Simulation summary

crystal, case, functional, remark, result
OH-terminated amorphous SiO₂ (4.1 OH nm⁻²), "C atom (in a molecule with no bond to the surface; bonded to 2 H and 2 C; one of 2 alike) of intact adsorbed BuOH, adsorption density 0.69 nm⁻²", r²SCAN ΔSCF on r²SCAN+rVV10 geometries, "not checked against measurements; one small patch, and a learned potential made the glass; the surface is metastable, as it has a lower form", "core-level C 1s binding-energy shift (relative to C bonded to 2 H and 2 C in gaseous BuOH, 1.52 and 1.52 Å from its heavy neighbours) -0.69 eV; initial-state part of the C 1s shift (relative to C bonded to 2 H and 2 C in gaseous BuOH, 1.52 and 1.52 Å from its heavy neighbours) 0.14 eV; final-state (screening) part of the C 1s shift (relative to C bonded to 2 H and 2 C in gaseous BuOH, 1.52 and 1.52 Å from its heavy neighbours) -0.83 eV"
"Ru(0001)-p(2×2)-O (θ = 1/4, hcp sites)", "C atom (bonded to 3 H and O) of intact adsorbed MeOH, adsorption density 0.99 nm⁻²", RPBE ΔSCF on r²SCAN+rVV10 geometries, not checked against measurements, "core-level C 1s binding-energy shift (relative to C bonded to 3 H and O in gaseous MeOH, after adding the adsorbate-free surface's work function) -1.11 eV"